Calculated properties

Within HSE06, hexagonal ordered BaZnSi$_{0.5}$Sn$_{0.5}$ (No. 187) is found to have a calculated bandgap of 0.00 eV.

A film with its surfaces parallel to the (010) planes of Al$_3$Au$_2$NiZrSc$_2$ (about 12 Å thick ({10-10} on the underlying hexagonal axes), with Hg for the outermost Au) was studied in PBEsol, where its calculated bandgap equals 0.00 eV.

The (101) surface of Sc2HfRu3 (P4/mmm) (6.0 Å film) was studied in HSE06, where its calculated bandgap equals 0.00 eV.

The (100) surface of CsRb2MgBr5 (Immm) (7.9 Å film) was studied in HSE06, where its calculated bandgap equals 4.02 eV.

Within PBEsol, tetragonal AlCuNiNb (No. 119) is found to have a calculated bandgap of 0.00 eV.

orthorhombic Zn$_5$CuHf$_6$ (No. 71) was studied in HSE03, where its calculated bandgap equals 0.00 eV.

Within PBEsol, trigonal Cu$_5$Ni (No. 164) is found to have a calculated bandgap of 0.00 eV.

A film with its surfaces parallel to the (001) planes of Pt$_3$La$_3$P$_2$ (about 8 Å thick (on the ordered crystal's own axes), with Pd for the outermost Pt) was studied in PBEsol, where its calculated bandgap equals 0.00 eV.